Calculated properties

RPBE on rescaled r²SCAN geometries predicts that an unsupported nanowire of diameter 0.96 nm with its axis along [111], made of IrAl (space group Pm-3m) (28 atoms per repeat, as Al14Ir14) (remark: not checked against measurements) has a per-atom excess energy E_exc vs. bulk (0 K) of 0.769 eV per atom and an energy relative to bulk, normalised to the nominal surface area (T = 0 K) of 2.15 J/m2.